Computed values

With transition-state theory on optB88-vdW//r2SCAN+rVV10 (no better than guessing on published processes), we obtain for the initial uptake of (1-ethyl-1,4-cyclohexadiene)(ethylbenzene)ruthenium with no inhibitor on bare ruthenium(0001) versus amorphous Al2O3, OH coverage 7.2 nm⁻² (precursor pressure of 10 Pa) (remark: r2SCAN+rVV10 missed its lab check on sticking probabilities; first steps on ideal surfaces, not a film's selectivity; one patch of a glass that a learned potential made; the limits are for a further step that takes 1 s or no time; the slab has a lower form; this approach missed its lab check on selectivity; uptake on Al2O3 may be too low; uptake on Ru(0001) may be too high) a lower bound on the uptake rate on Ru(0001) relative to that on Al2O3 at 150 °C, as log10 of 0.0, a lower bound on the uptake rate on Ru(0001) relative to that on Al2O3 at 250 °C, as log10 of 7.8, a lower bound on the uptake rate on Ru(0001) relative to that on Al2O3 at 350 °C, as log10 of 7.6, an upper limit of log10(R_Ru(0001)/R_Al2O3) for uptake at 150 °C of 15.1, an upper limit of log10(R_Ru(0001)/R_Al2O3) for uptake at 250 °C of 16.1 and an upper limit of log10(R_Ru(0001)/R_Al2O3) for uptake at 350 °C of 16.4.